Relaxed structures from a DFT study of interstitial H in amorphous In-W oxide (In:W = 5:1)

They can include metastable forms and reference structures, such as a clean host or a free molecule. Learned potentials proposed many of the starting structures, and made any amorphous part.

A periodic cell (HIn50O105W10, charge +1), relaxed in r2SCAN:
166
Lattice="13.115 0 0 0 13.115 0 0 0 13.115" pbc="T T T"
O 8.273 8.037 0.009
O 1.898 5.577 0.084
In 6.908 11.198 0.096
In 1.625 11.867 0.201
O 11.066 10.449 0.34
O 10.663 5.615 0.448
O 5.742 9.359 0.403
O 4.729 4.383 0.508
W 9.529 9.203 0.527
In 12.36 1.552 0.597
O 6.245 2.122 0.557
In 4.561 0.962 0.656
O 12.848 7.464 0.805
O 6.027 6.653 1.03
W 6.293 4.859 1.204
O 5.801 12.463 1.198
O 10.706 13.017 1.244
In 2.781 3.923 1.251
O 0.654 10.357 1.38
O 8.466 10.431 1.417
O 3.115 12.663 1.481
O 0.342 13.104 1.489
In 9.729 4.026 1.584
O 8.422 2.357 1.758
In 1.684 6.916 1.798
O 3.31 8.661 1.819
O 10.209 8.291 1.86
O 1.049 2.759 1.971
O 0.002 5.436 2.134
O 3.76 2.218 2.222
O 11.328 2.531 2.183
O 7.993 5.172 2.239
In 11.99 11.569 2.168
In 11.435 6.699 2.434
In 5.433 8.517 2.418
In 1.99 0.985 2.535
O 2.957 5.502 2.618
In 9.817 1.06 2.783
In 4.867 11.791 2.892
O 5.739 4.296 3.021
In 1.782 9.843 3.11
In 12.745 3.739 3.211
O 6.308 10.275 3.167
O 10.73 4.835 3.399
O 10.444 10.634 3.381
O 1.16 7.935 3.532
In 8.358 10.935 3.503
O 8.231 12.997 3.513
O 5.514 7.141 3.94
O 3.271 10.936 3.936
O 11.743 13.087 3.915
In 4.958 2.426 4.023
O 0.115 10.858 4.01
O 4.554 0.374 4.058
In 7.233 5.733 4.102
In 4.038 5.521 4.337
O 1.396 0.254 4.378
O 8.829 7.26 4.35
O 11.642 7.55 4.415
O 9.575 2.05 4.615
In 11.584 9.683 4.772
O 3.455 3.561 4.93
O 0.142 4.531 5.079
In 0.387 6.759 5.093
In 10.177 3.937 5.238
W 12.92 12.735 5.194
In 8.113 0.774 5.398
In 3.248 12.505 5.399
O 6.413 2.252 5.608
O 8.321 4.754 5.561
O 8.144 11.154 5.574
O 2.355 6.122 5.672
O 5.719 5.455 5.803
O 6.46 9.18 5.913
W 9.632 7.331 5.956
O 5.015 11.514 6.022
O 12.604 1.028 6.213
In 1.927 4.048 6.234
O 12.152 11.321 6.216
O 10.379 8.918 6.321
In 5.557 7.431 6.465
W 6.591 10.867 6.511
O 10.666 5.973 6.578
O 1.512 12.117 6.564
O 0.648 8.33 6.689
O 3.505 0.915 6.867
In 6.939 4.046 6.942
O 8.238 7.338 7.046
O 7.044 12.96 6.976
O 9.652 0.316 7.065
In 0.705 10.308 7.136
O 10.514 3.292 7.161
O 3.886 8.395 7.272
In 5.503 1.192 7.371
In 2.306 7.118 7.593
O 1.123 2.862 7.757
O 3.349 5 7.905
In 1.812 0.738 8.018
In 12.002 2.116 7.967
O 5.283 3.223 8.033
O 0.612 5.887 8.095
O 7.659 2.115 8.204
O 6.513 10.553 8.263
W 8.817 0.78 8.547
O 5.861 7.042 8.494
In 10.126 4.762 8.613
O 7.987 4.961 8.598
O 13.041 0.553 8.872
In 7.789 7.352 9.147
O 0.614 10.766 9.114
O 5.193 13.043 9.15
W 4.154 4.075 9.293
In 12.476 6.974 9.296
O 8.87 9.168 9.274
O 11.934 3.701 9.435
In 4.618 8.503 9.358
O 10.179 1.558 9.46
In 0.829 4.301 9.516
H 12.924 9.741 9.485
O 10.454 6.684 9.575
O 2.437 7.98 9.603
O 3.814 10.585 9.594
O 8.24 12.563 9.593
O 3.612 2.416 9.841
O 12.424 8.907 9.934
O 2.621 13.09 9.905
In 7.56 10.613 10.082
O 5.447 4.744 10.309
O 2.741 4.838 10.361
In 10.492 9.553 10.361
W 4.402 12.159 10.428
O 6.416 8.863 10.466
In 1.902 9.931 10.531
In 12.72 12.486 10.51
O 1.15 2.53 10.589
In 7.522 4.305 10.614
O 10.863 11.539 10.572
O 9.666 4.397 10.763
O 0.208 5.965 10.966
O 7.783 6.425 11.077
W 2.423 1.508 11.241
O 7.547 2.317 11.245
In 10.998 2.765 11.172
O 5.91 11.54 11.28
In 2.344 6.646 11.387
O 4.295 7.605 11.645
O 4.15 0.412 11.748
In 9.816 6.323 11.728
O 11.587 0.739 11.835
O 0.374 10.941 11.782
O 1.206 0.395 12.018
O 8.648 10.608 12.018
O 3.171 11.012 12.025
O 10.614 8.348 12.108
In 6.378 7.661 12.187
O 1.725 8.556 12.215
In 10.138 12.309 12.413
O 12.46 3.348 12.589
O 2.959 2.377 12.732
O 9.675 2.636 12.844
O 8.208 0.136 12.857
In 3.69 9.195 12.939
In 12.839 9.22 12.886
W 7.924 1.919 12.992
O 7.411 4.357 12.977
In 12.842 5.341 13.029

A periodic cell (HIn50O105W10, charge +1), relaxed in HSE06:
166
Lattice="13.115 0 0 0 13.115 0 0 0 13.115" pbc="T T T"
O 1.906 5.579 0.098
In 6.901 11.181 0.095
In 1.615 11.888 0.185
O 11.058 10.448 0.342
O 10.671 5.617 0.432
O 5.735 9.348 0.393
O 6.26 2.046 0.52
O 4.742 4.327 0.545
W 9.524 9.205 0.52
In 4.548 0.955 0.647
In 12.306 1.566 0.613
O 12.858 7.482 0.819
O 6.024 6.613 0.964
W 6.297 4.846 1.21
O 5.768 12.435 1.164
In 2.789 3.911 1.278
O 10.701 13.032 1.265
O 0.652 10.398 1.382
O 8.463 10.422 1.416
O 0.325 0.017 1.456
O 3.089 12.696 1.458
In 9.73 4.045 1.583
O 8.428 2.378 1.748
In 1.695 6.909 1.797
O 10.191 8.276 1.834
O 3.312 8.67 1.794
O 1.063 2.787 2.019
O 13.102 5.448 2.125
O 3.758 2.186 2.243
O 11.324 2.545 2.212
O 7.992 5.195 2.228
In 11.983 11.591 2.179
In 11.441 6.714 2.437
In 5.413 8.543 2.409
In 1.957 0.988 2.52
O 2.948 5.492 2.628
In 9.794 1.082 2.789
In 4.871 11.812 2.881
O 5.766 4.279 3.015
In 1.775 9.856 3.096
O 6.287 10.288 3.145
In 12.745 3.767 3.219
O 10.725 4.841 3.406
O 10.443 10.637 3.371
O 1.23 7.94 3.524
In 8.353 10.938 3.493
O 8.244 12.992 3.512
O 5.523 7.103 3.833
O 3.248 10.983 3.869
O 11.765 13.09 3.932
In 4.947 2.425 4.03
O 0.106 10.86 3.994
O 4.637 0.351 4.112
In 7.234 5.773 4.082
In 4.048 5.547 4.33
O 1.406 0.248 4.37
O 8.83 7.275 4.398
O 11.698 7.581 4.382
O 9.529 2.046 4.627
In 11.571 9.696 4.763
O 3.487 3.594 4.942
O 0.201 4.573 5.053
In 0.432 6.792 5.075
In 10.121 3.932 5.229
W 12.943 12.724 5.19
In 8.048 0.778 5.376
In 3.273 12.484 5.399
O 8.284 4.762 5.539
O 8.069 11.064 5.533
O 6.4 2.296 5.621
O 2.381 6.141 5.695
O 5.712 5.512 5.8
O 6.438 9.112 5.907
W 9.627 7.341 5.993
O 4.851 11.292 6.095
O 12.625 0.993 6.227
In 1.949 4.07 6.225
O 12.172 11.306 6.203
O 10.414 8.905 6.327
W 6.517 10.821 6.479
O 1.517 12.105 6.543
O 10.652 5.974 6.553
In 5.557 7.419 6.563
O 0.702 8.352 6.661
O 6.835 12.882 6.737
O 3.499 0.9 6.864
In 6.897 4.069 6.914
O 9.543 0.268 7.065
O 10.572 3.311 7.139
O 8.272 7.336 7.116
In 0.704 10.313 7.144
In 5.488 1.202 7.369
O 3.896 8.355 7.362
In 2.285 7.131 7.614
O 1.137 2.877 7.738
O 3.351 4.984 7.925
In 1.813 0.721 8
In 12.069 2.158 7.953
O 5.286 3.228 8.047
O 0.612 5.914 8.142
O 7.606 1.982 8.2
O 6.569 10.538 8.224
W 8.855 0.778 8.588
In 10.127 4.739 8.612
O 7.998 4.856 8.576
O 5.887 7.029 8.566
O 13.063 0.573 8.883
O 0.625 10.759 9.116
O 5.208 13.016 9.142
In 7.796 7.412 9.193
W 4.163 4.079 9.309
In 12.47 6.964 9.349
O 8.888 9.191 9.327
O 10.215 1.587 9.443
O 11.958 3.706 9.443
In 4.6 8.467 9.421
In 0.85 4.312 9.52
H 12.914 9.728 9.47
O 10.461 6.648 9.574
O 2.409 7.984 9.632
O 3.824 10.581 9.62
O 8.257 12.551 9.58
O 3.636 2.435 9.872
O 12.385 8.915 9.884
O 2.655 13.113 9.88
In 7.549 10.622 10.079
O 5.458 4.734 10.313
O 2.756 4.86 10.364
In 10.504 9.601 10.396
W 4.405 12.161 10.417
O 6.421 8.872 10.477
In 1.894 9.936 10.539
In 12.721 12.509 10.52
O 1.19 2.547 10.587
In 7.534 4.306 10.595
O 10.868 11.575 10.597
O 9.676 4.395 10.757
O 0.212 5.96 10.996
O 7.799 6.419 11.077
W 2.435 1.505 11.235
O 7.589 2.33 11.236
In 11.015 2.786 11.184
O 5.905 11.548 11.276
In 2.334 6.654 11.404
O 4.293 7.627 11.626
O 4.149 0.412 11.734
In 9.832 6.317 11.714
O 11.582 0.754 11.847
O 0.362 10.936 11.781
O 1.214 0.374 11.957
O 8.641 10.633 12.026
O 3.157 11.014 12.026
O 10.596 8.354 12.1
In 6.378 7.661 12.186
O 1.726 8.565 12.223
In 10.141 12.325 12.436
O 12.466 3.349 12.608
O 2.937 2.344 12.745
O 8.243 0.172 12.849
O 9.695 2.658 12.853
In 3.689 9.207 12.93
In 12.857 9.24 12.926
W 7.939 1.942 12.983
O 7.401 4.301 12.997
In 12.851 5.336 13.046
O 8.26 8.071 13.111

A periodic cell (HIn50O105W10, charge +1), relaxed in r2SCAN:
166
Lattice="13.115 0 0 0 13.115 0 0 0 13.115" pbc="T T T"
O 1.916 5.582 0.075
In 6.916 11.196 0.15
In 1.646 11.869 0.213
O 11.083 10.527 0.348
O 10.679 5.661 0.433
O 5.754 9.347 0.399
O 4.723 4.403 0.528
W 9.599 9.275 0.463
In 12.381 1.592 0.632
O 6.232 2.146 0.551
In 4.567 0.964 0.692
O 12.886 7.452 0.842
O 6.065 6.669 1.002
W 6.299 4.867 1.21
O 5.832 12.484 1.239
In 2.772 3.909 1.263
O 10.689 13.044 1.254
O 8.441 10.317 1.442
O 0.658 10.37 1.393
O 3.125 12.663 1.508
O 0.344 13.105 1.491
In 9.737 4.058 1.558
O 8.415 2.397 1.76
In 1.714 6.892 1.806
O 10.289 8.317 1.759
O 3.3 8.612 1.779
O 1.045 2.729 2.008
O 0.006 5.409 2.13
O 11.314 2.537 2.203
O 7.999 5.199 2.236
In 11.974 11.602 2.182
O 3.763 2.203 2.257
In 11.45 6.697 2.427
In 5.406 8.508 2.415
In 1.991 0.958 2.586
O 2.945 5.46 2.647
In 9.772 1.069 2.78
In 4.874 11.791 2.906
O 5.753 4.292 3.022
In 1.74 9.803 3.127
In 12.74 3.737 3.231
O 6.293 10.258 3.168
O 10.719 4.835 3.395
O 10.424 10.621 3.37
O 1.131 7.9 3.524
In 8.341 10.905 3.517
O 8.205 12.973 3.502
O 5.515 7.124 3.925
O 3.283 10.853 3.869
In 4.955 2.388 4.045
O 0.058 10.835 4.004
O 11.761 13.063 3.951
O 4.519 0.322 4.135
In 7.239 5.743 4.107
In 4.063 5.507 4.344
O 1.41 0.15 4.407
O 8.829 7.258 4.392
O 11.617 7.53 4.406
O 9.547 1.987 4.648
In 11.557 9.653 4.754
O 3.486 3.548 4.974
O 0.143 4.515 5.103
In 0.373 6.749 5.112
In 10.122 3.903 5.201
W 12.933 12.624 5.215
In 8.092 0.687 5.43
In 3.22 12.313 5.405
O 6.378 2.213 5.632
O 8.291 4.72 5.555
O 8.138 11.153 5.577
O 2.377 6.136 5.663
O 5.724 5.448 5.821
O 6.608 9.096 5.949
W 9.677 7.309 5.978
O 4.94 11.255 6.043
O 12.672 0.912 6.286
In 1.964 4.1 6.251
O 12.035 11.278 6.266
O 10.439 8.887 6.366
In 5.589 7.412 6.505
W 6.586 10.81 6.529
O 1.405 11.766 6.451
O 10.713 5.937 6.56
O 0.657 8.329 6.609
In 6.909 3.978 6.936
O 6.876 12.871 6.865
O 3.405 0.616 6.977
O 10.516 3.296 7.132
O 8.337 7.284 7.125
O 9.586 0.299 7.159
O 3.941 8.402 7.292
In 5.404 1.121 7.383
In 0.26 10.136 7.492
In 2.305 7.2 7.557
In 12.245 2.427 7.75
O 1.15 3.017 7.79
O 3.426 5.105 7.947
O 5.184 3.156 8.02
O 0.657 5.925 8.1
In 1.804 13.082 8.104
O 7.563 2.05 8.186
O 6.564 10.528 8.291
H 12.302 13.086 8.279
O 5.932 7.101 8.532
W 8.814 0.85 8.646
O 8.004 4.843 8.562
In 10.129 4.795 8.604
O 12.847 0.568 8.821
O 0.919 11.331 9.1
In 7.838 7.495 9.184
O 5.241 13.042 9.232
W 4.173 4.113 9.295
In 12.504 7.046 9.251
O 12.565 9.093 9.272
O 8.979 9.261 9.329
O 11.95 3.759 9.411
In 4.65 8.543 9.376
O 10.11 1.683 9.55
O 10.474 6.746 9.55
In 0.849 4.359 9.555
O 2.422 8.049 9.581
O 3.841 10.612 9.635
O 8.226 12.626 9.675
O 2.701 0.017 9.978
O 3.662 2.464 9.979
In 7.64 10.656 10.123
In 10.76 9.615 10.174
O 5.484 4.796 10.252
O 2.744 4.838 10.393
O 1.111 2.475 10.534
O 6.488 8.909 10.489
In 1.81 9.953 10.461
O 10.905 11.621 10.54
W 4.448 12.152 10.511
In 7.568 4.336 10.591
In 12.771 12.544 10.696
O 9.711 4.486 10.777
O 0.209 6.044 10.959
O 7.787 6.43 11.028
W 2.448 1.558 11.224
O 7.554 2.354 11.232
In 11.016 2.841 11.177
O 5.95 11.527 11.346
In 2.358 6.676 11.37
O 4.327 7.634 11.589
In 9.843 6.441 11.71
O 4.157 0.41 11.817
O 0.352 10.872 11.787
O 11.586 0.795 11.873
O 1.209 0.369 11.995
O 10.83 8.469 11.992
O 3.156 11.016 12.03
O 8.675 10.694 12.083
In 6.427 7.677 12.185
O 1.722 8.562 12.184
In 10.117 12.374 12.401
O 12.492 3.377 12.591
O 2.895 2.383 12.764
O 9.677 2.689 12.843
O 8.203 0.196 12.868
O 8.468 8.027 12.913
In 3.689 9.192 12.906
In 12.856 9.201 12.937
W 7.916 1.976 12.989
O 7.409 4.353 12.981
In 12.855 5.375 13.025

A periodic cell (HIn50O105W10, charge +1), relaxed in HSE06:
166
Lattice="13.115 0 0 0 13.115 0 0 0 13.115" pbc="T T T"
O 1.918 5.585 0.081
In 6.904 11.169 0.158
In 1.641 11.887 0.203
O 10.68 5.667 0.414
O 5.752 9.331 0.396
O 11.075 10.53 0.357
O 6.237 2.082 0.522
W 9.601 9.279 0.453
In 12.343 1.608 0.642
O 4.732 4.372 0.565
In 4.557 0.951 0.694
O 12.896 7.471 0.851
O 6.068 6.647 0.956
W 6.3 4.867 1.221
O 5.806 12.456 1.222
In 2.775 3.902 1.277
O 10.679 13.056 1.277
O 8.437 10.293 1.441
O 0.66 10.402 1.387
O 0.326 0.014 1.468
O 3.101 12.686 1.498
In 9.731 4.077 1.554
O 10.273 8.305 1.732
O 8.413 2.418 1.75
In 1.721 6.89 1.798
O 3.309 8.615 1.763
O 1.05 2.746 2.039
O 13.103 5.419 2.108
O 11.306 2.55 2.218
O 7.992 5.218 2.235
In 11.97 11.625 2.19
O 3.753 2.184 2.261
In 11.454 6.71 2.42
In 5.395 8.523 2.41
In 1.963 0.96 2.576
O 2.931 5.454 2.651
In 9.742 1.092 2.776
In 4.877 11.8 2.907
O 5.768 4.28 3.022
In 1.734 9.82 3.113
In 12.733 3.764 3.22
O 6.283 10.264 3.152
O 10.711 4.844 3.391
O 10.418 10.632 3.355
O 1.197 7.908 3.514
In 8.338 10.914 3.504
O 8.214 12.971 3.516
O 5.52 7.09 3.844
O 3.272 10.877 3.834
In 4.934 2.39 4.045
O 0.051 10.833 3.989
O 11.787 13.059 3.976
O 4.545 0.316 4.145
In 7.234 5.763 4.102
In 4.066 5.529 4.332
O 1.416 0.147 4.403
O 8.82 7.262 4.436
O 11.661 7.564 4.369
O 9.512 1.997 4.644
In 11.537 9.669 4.735
O 3.5 3.577 4.973
O 0.184 4.569 5.053
In 0.408 6.787 5.088
In 10.085 3.909 5.187
W 12.954 12.613 5.222
In 8.052 0.712 5.416
In 3.236 12.303 5.397
O 8.256 4.705 5.535
O 6.356 2.226 5.633
O 8.097 11.067 5.551
O 2.397 6.152 5.681
O 5.718 5.483 5.821
W 9.662 7.327 6.01
O 6.551 9.05 5.967
O 4.889 11.177 6.068
In 1.96 4.124 6.214
O 12.69 0.878 6.307
O 12.057 11.257 6.255
O 10.45 8.891 6.353
O 1.416 11.746 6.433
O 10.691 5.957 6.54
W 6.556 10.773 6.508
In 5.58 7.383 6.595
O 0.69 8.33 6.602
O 6.797 12.837 6.745
In 6.875 3.973 6.914
O 3.413 0.576 6.987
O 9.538 0.288 7.149
O 10.593 3.332 7.096
O 8.355 7.295 7.183
In 5.401 1.104 7.387
O 3.944 8.364 7.37
In 0.251 10.113 7.484
In 2.289 7.202 7.581
In 12.279 2.421 7.751
O 1.141 3.09 7.763
O 5.173 3.14 8.026
O 3.459 5.115 7.968
O 0.654 5.959 8.148
In 1.847 12.988 8.114
O 7.528 1.969 8.183
O 6.621 10.533 8.265
H 12.362 13.082 8.279
O 8.022 4.737 8.531
W 8.821 0.84 8.65
In 10.137 4.769 8.602
O 5.956 7.104 8.598
O 12.904 0.55 8.83
O 0.941 11.278 9.085
In 7.842 7.561 9.222
O 12.511 9.086 9.236
O 5.245 13.017 9.241
W 4.174 4.108 9.297
In 12.496 7.053 9.297
O 11.96 3.734 9.418
In 4.635 8.516 9.429
O 8.992 9.287 9.381
O 10.111 1.698 9.525
In 0.848 4.368 9.552
O 10.483 6.709 9.556
O 2.401 8.055 9.61
O 3.86 10.608 9.668
O 8.249 12.616 9.666
O 2.72 0.012 9.98
O 3.664 2.466 9.993
In 7.633 10.674 10.133
O 5.488 4.774 10.242
In 10.774 9.652 10.2
O 2.745 4.844 10.385
O 1.136 2.486 10.533
O 6.488 8.929 10.507
In 1.825 9.956 10.481
W 4.451 12.154 10.522
In 7.576 4.34 10.559
O 10.915 11.642 10.573
In 12.768 12.561 10.713
O 9.709 4.483 10.766
O 0.208 6.04 10.98
O 7.795 6.428 11.019
W 2.454 1.563 11.221
O 7.572 2.379 11.23
In 11.009 2.848 11.184
In 2.349 6.675 11.378
O 5.949 11.541 11.36
O 4.327 7.644 11.581
In 9.849 6.435 11.697
O 4.151 0.411 11.819
O 0.351 10.87 11.777
O 11.576 0.804 11.887
O 1.216 0.361 11.962
O 10.84 8.484 11.989
O 3.155 11.012 12.045
O 8.668 10.72 12.1
In 6.433 7.678 12.184
O 1.726 8.564 12.194
In 10.114 12.388 12.423
O 12.479 3.38 12.6
O 2.875 2.376 12.761
O 9.679 2.718 12.849
O 8.234 0.237 12.856
O 8.478 8.053 12.874
In 3.689 9.19 12.905
W 7.917 2 12.98
O 7.391 4.317 13.007
In 12.858 5.372 13.03
In 12.867 9.215 12.954

A periodic cell (HIn50O105W10, charge -1), relaxed in r2SCAN:
166
Lattice="13.115 0 0 0 13.115 0 0 0 13.115" pbc="T T T"
O 1.878 5.569 0.079
In 6.894 11.188 0.202
In 1.659 11.886 0.188
O 11.091 10.457 0.317
O 10.628 5.62 0.445
W 9.566 9.254 0.438
O 5.753 9.378 0.505
In 12.446 1.543 0.595
O 6.254 2.288 0.613
O 4.662 4.481 0.557
In 4.598 1.02 0.749
O 12.847 7.444 0.753
W 6.278 4.864 1.188
O 6.143 6.671 1.189
In 2.749 3.936 1.31
O 5.877 12.549 1.304
O 10.716 12.943 1.261
O 0.69 10.35 1.367
O 8.476 10.34 1.455
O 3.148 12.675 1.502
O 0.367 13.076 1.506
In 9.774 3.93 1.57
O 10.259 8.292 1.722
O 8.49 2.205 1.753
In 1.652 6.904 1.799
O 3.273 8.622 1.862
O 1.051 2.712 2
O 13.076 5.393 2.073
O 11.351 2.449 2.175
O 7.967 4.9 2.23
In 12.014 11.538 2.218
O 3.751 2.228 2.302
In 11.382 6.636 2.349
In 5.417 8.501 2.483
In 1.996 0.935 2.606
O 2.859 5.487 2.707
In 9.879 0.956 2.841
In 4.91 11.8 2.954
O 5.656 4.306 3.065
In 1.749 9.803 3.135
In 12.737 3.721 3.194
O 6.337 10.261 3.213
O 10.711 4.716 3.382
O 10.494 10.515 3.426
O 0.964 7.926 3.471
O 8.252 12.908 3.498
In 8.421 10.84 3.571
O 3.295 10.867 3.891
O 5.493 7.137 4.033
O 0.103 10.89 3.976
O 11.736 13.051 3.951
In 4.907 2.426 4.099
In 7.183 5.53 4.091
O 4.495 0.349 4.151
O 8.68 7.084 4.172
O 11.403 7.368 4.309
O 1.41 0.205 4.434
In 4.012 5.566 4.394
O 9.563 1.924 4.667
In 11.686 9.549 4.813
O 3.434 3.604 5.011
O 0.112 4.553 5.052
In 0.247 6.764 5.103
In 10.189 3.821 5.236
W 12.904 12.635 5.254
In 8.098 0.621 5.43
In 3.172 12.353 5.412
O 8.306 4.55 5.522
O 6.362 2.154 5.647
O 8.136 11.293 5.611
O 2.291 6.247 5.699
W 9.614 7.21 5.717
O 5.754 5.374 5.835
O 6.698 9.196 5.933
O 4.996 11.341 5.983
O 12.995 8.57 6.133
O 10.083 8.878 6.086
In 1.889 4.182 6.246
O 12.67 0.964 6.263
O 12.04 11.327 6.277
In 5.821 7.385 6.428
O 10.657 5.91 6.489
O 1.388 11.809 6.453
W 6.594 10.871 6.558
O 8.223 7.115 6.856
O 3.4 0.583 7.039
In 6.939 3.926 6.955
O 6.919 12.9 7.01
O 4.113 8.363 7.125
O 9.576 0.306 7.158
O 10.604 3.234 7.164
In 5.378 1.129 7.403
In 0.348 10.104 7.477
In 2.494 7.207 7.664
O 1.092 3.163 7.808
H 1.797 9.042 7.785
In 12.248 2.246 7.917
O 3.444 5.14 7.902
O 5.179 3.176 7.998
O 0.68 6.128 8.09
O 7.581 2.084 8.241
In 1.751 13.097 8.165
O 6.43 10.493 8.328
O 6.096 7.245 8.505
W 8.783 0.805 8.646
In 10.168 4.723 8.58
O 8.032 4.875 8.571
O 13.108 0.722 8.994
In 8.073 7.259 9.004
In 4.845 8.811 9.119
O 0.943 11.319 9.146
O 5.3 0.067 9.306
W 4.17 4.138 9.28
In 12.413 7.09 9.255
O 12.457 9.115 9.264
O 8.865 9.198 9.336
O 10.367 6.718 9.447
O 11.946 3.765 9.461
In 0.831 4.453 9.512
O 10.089 1.628 9.562
O 3.867 10.779 9.587
O 8.223 12.545 9.647
O 2.851 8.045 9.716
O 3.673 2.519 9.995
O 2.734 0.09 10.051
O 5.502 4.82 10.208
In 10.66 9.626 10.152
In 7.55 10.597 10.174
O 2.758 4.923 10.328
In 1.922 9.973 10.437
W 4.47 12.267 10.541
In 7.562 4.329 10.624
O 10.873 11.604 10.56
In 12.747 12.544 10.566
O 1.193 2.712 10.707
O 6.22 9.057 10.693
O 9.701 4.483 10.778
O 0.189 6.084 10.922
O 7.775 6.474 10.976
In 10.998 2.814 11.184
W 2.437 1.627 11.291
O 7.518 2.34 11.29
In 2.472 6.686 11.43
O 5.963 11.652 11.41
In 9.767 6.423 11.75
O 0.379 10.933 11.774
O 4.173 0.487 11.883
O 11.567 0.781 11.875
O 10.735 8.42 11.943
O 1.192 0.471 12.048
O 3.201 11.009 12.045
O 4.324 7.382 12.147
O 1.727 8.587 12.132
O 8.654 10.647 12.087
In 6.392 7.642 12.198
In 10.147 12.322 12.42
O 12.415 3.379 12.632
O 2.957 2.425 12.829
O 9.606 2.716 12.817
O 8.194 0.131 12.857
O 7.32 4.545 12.866
In 12.879 9.227 12.885
W 7.914 1.898 13.032
In 12.841 5.382 12.968
O 8.391 7.998 12.963
In 3.703 9.19 12.973

A periodic cell (HIn50O105W10, charge -1), relaxed in HSE06:
166
Lattice="13.115 0 0 0 13.115 0 0 0 13.115" pbc="T T T"
O 1.888 5.57 0.09
In 6.881 11.167 0.191
In 1.636 11.897 0.169
O 11.082 10.463 0.308
O 10.63 5.628 0.447
W 9.564 9.269 0.427
O 6.233 2.133 0.546
O 5.75 9.363 0.507
In 12.38 1.558 0.604
O 4.699 4.424 0.596
In 4.56 0.957 0.759
O 12.855 7.453 0.755
O 6.157 6.642 1.113
W 6.297 4.857 1.22
In 2.766 3.921 1.324
O 5.82 12.471 1.3
O 10.686 12.953 1.28
O 8.476 10.338 1.449
O 0.68 10.38 1.364
O 3.086 12.691 1.489
O 0.328 13.104 1.47
In 9.754 3.952 1.568
O 8.453 2.26 1.74
O 10.246 8.29 1.69
In 1.661 6.892 1.798
O 3.281 8.631 1.848
O 1.053 2.741 2.041
O 13.061 5.409 2.067
O 11.329 2.462 2.19
O 7.981 4.975 2.249
In 12 11.567 2.228
O 3.74 2.197 2.311
In 11.376 6.648 2.341
In 5.409 8.506 2.473
In 1.947 0.94 2.585
O 2.878 5.485 2.701
In 9.82 0.989 2.823
In 4.951 11.781 3.008
O 5.704 4.28 3.055
In 1.746 9.821 3.115
In 12.721 3.747 3.19
O 6.35 10.236 3.221
O 10.705 4.711 3.392
O 10.495 10.52 3.419
O 1.021 7.932 3.459
O 8.241 12.905 3.509
In 8.431 10.845 3.562
O 3.285 10.886 3.862
O 5.496 7.104 3.963
O 0.099 10.898 3.959
O 11.748 13.058 3.968
In 4.887 2.422 4.098
In 7.184 5.562 4.106
O 4.542 0.333 4.176
O 8.69 7.096 4.214
O 11.424 7.392 4.282
O 1.416 0.195 4.42
In 4.008 5.597 4.398
O 9.518 1.925 4.662
In 11.69 9.564 4.806
O 3.458 3.64 5.015
O 0.158 4.599 5.012
In 0.27 6.793 5.073
In 10.145 3.815 5.232
W 12.916 12.634 5.251
In 8.057 0.629 5.423
In 3.175 12.35 5.402
O 8.273 4.541 5.528
O 8.099 11.243 5.594
O 6.332 2.176 5.653
O 2.304 6.26 5.72
W 9.634 7.224 5.737
O 5.758 5.413 5.844
O 6.667 9.158 5.944
O 4.955 11.265 5.977
O 13.028 8.593 6.089
O 10.128 8.877 6.101
In 1.89 4.201 6.222
O 12.699 0.952 6.262
O 12.059 11.33 6.267
O 10.664 5.91 6.448
O 1.397 11.8 6.443
In 5.841 7.37 6.513
W 6.565 10.841 6.537
O 8.271 7.128 6.897
O 6.841 12.876 6.917
O 3.397 0.562 7.036
In 6.915 3.925 6.957
O 10.66 3.259 7.143
O 9.537 0.3 7.155
O 4.13 8.325 7.187
In 5.361 1.129 7.396
In 0.35 10.092 7.468
In 2.489 7.205 7.69
O 1.088 3.216 7.789
H 1.79 9.029 7.797
In 12.287 2.253 7.909
O 3.47 5.148 7.932
O 5.177 3.172 8.02
O 0.686 6.152 8.144
O 7.573 2.043 8.216
In 1.76 13.054 8.164
O 6.452 10.495 8.307
In 10.174 4.691 8.593
O 8.045 4.835 8.576
O 6.143 7.264 8.565
W 8.792 0.809 8.65
O 0.008 0.706 8.975
In 8.118 7.257 9.032
O 0.947 11.293 9.145
In 4.844 8.802 9.156
O 12.408 9.106 9.222
O 5.308 0.064 9.304
W 4.175 4.142 9.298
In 12.408 7.094 9.293
O 10.371 6.685 9.435
O 8.873 9.192 9.388
O 11.954 3.745 9.468
In 0.831 4.461 9.521
O 10.088 1.641 9.551
O 3.883 10.79 9.601
O 8.226 12.541 9.619
O 2.849 8.065 9.735
O 2.757 0.104 10.025
O 3.679 2.538 10.02
O 5.51 4.808 10.216
In 10.668 9.654 10.164
In 7.547 10.605 10.166
O 2.76 4.935 10.334
In 1.935 9.982 10.453
W 4.474 12.28 10.533
In 7.577 4.334 10.63
O 10.879 11.619 10.578
In 12.747 12.55 10.561
O 1.207 2.703 10.684
O 6.215 9.087 10.709
O 9.712 4.493 10.79
O 0.176 6.074 10.942
O 7.784 6.454 11.008
In 10.998 2.822 11.195
W 2.432 1.623 11.286
O 7.559 2.349 11.253
In 2.475 6.692 11.44
O 5.955 11.672 11.411
In 9.78 6.428 11.759
O 0.369 10.922 11.765
O 4.152 0.485 11.876
O 11.563 0.783 11.88
O 10.729 8.425 11.932
O 1.196 0.444 11.99
O 3.189 11.001 12.05
O 4.325 7.405 12.125
O 1.725 8.587 12.134
O 8.642 10.677 12.091
In 6.39 7.658 12.188
In 10.141 12.338 12.429
O 12.422 3.382 12.636
O 8.218 0.176 12.846
O 2.91 2.405 12.831
O 9.633 2.714 12.831
O 7.344 4.393 12.94
O 8.387 8.039 12.935
In 12.89 9.236 12.905
W 7.907 1.929 13.001
In 12.853 5.378 12.981
In 3.701 9.194 12.972
